Computed values

a free-standing (-111) film of 3 cation layers cut from monoclinic (P21/c) HfO2, with 4 H2O taken up on each face per 44 Å² cell; one-shot HSE06 on r²SCAN+rVV10 orbitals and geometries (remark: not checked against measurements); total energy referenced to the bulk monoclinic (P21/c) crystal and isolated H₂O molecules at T = 0 K -136.5 meV per cation
Ta(HN(CH3)2)(N(CH3)2)N adsorbed on N-terminated ε-TaN(10-11); optB88-vdW//rev-vdW-DF2 (remark: the same calculation in rev-vdW-DF2 missed its lab check); E_form using solid Ta and CH₄, NH₃ and H₂ gases as references -0.83 eV
amorphous Ga-Zn-O with Ga:Zn = 1:1, O vacancy holding two H (charge +1; as H2; the missing O was bonded to 2 Ga and 2 Zn; nearest metals Ga at 1.9 Å, Zn at 2.4 Å, Zn at 3.0 Å, Zn at 3.0 Å and Ga at 3.1 Å); HSE06 (remark: not checked against measurements; a learned potential made the glass); energy measured from the midpoint of the two neighbouring charge states' energies (never thermodynamically stable if positive) 1.51 eV
gas-phase reaction CH3NHCCH → CH3NCCH + H; a collision-limit estimate on CCSD(T)//PBE0-D3(BJ) with Lindemann falloff (remark: not checked against measurements); log k upper limit (base 10, k in s⁻¹) at 300 °C and 100 Pa N₂ -15.3
the reaction CHOH* → COH* + H* on Pt(111); harmonic transition-state theory on r²SCAN+rVV10//rev-vdW-DF2 (remark: the same calculation in rev-vdW-DF2 missed its lab check on barriers); log10 of the forward rate constant in s⁻¹ at 200 °C 9.8; log10 of the forward rate constant in s⁻¹ at 300 °C 10.4; log10 of the forward rate constant in s⁻¹ at 400 °C 10.8; common logarithm of the rate constant of the back reaction in s⁻¹ per site, at 300 °C and unit coverages 1.9
PtF₂⁻ formation by electron attachment to gas-phase PtOF₂ with loss of a neutral oxygen atom; PBE0-D3(BJ)//ωB97X-D3(BJ) (remark: not checked against measurements); 0 K thermochemical threshold energy -0.58 eV
V_O in amorphous In-Ga-Zn-O (In:Ga:Zn = 3:1:1 at. ratio), simulation cell of 168 atoms, sample ID 2, Fermi level at the conduction band bottom, energies vs. ½O₂; HISS (remark: a learned potential made the glass; not checked against measurements); formation energy of the energetically most favourable site, charge +2 1.88 eV; formation energy of the energetically most favourable site, charge 0 3.00 eV
body-centered cubic niobium metal, migration of the N interstitial, path: the lowest for long-range travel; PBEsol (remark: an unconfirmed saddle; this method missed its lab check); volume of migration, defined as +∂Em/∂p 2.2 Å³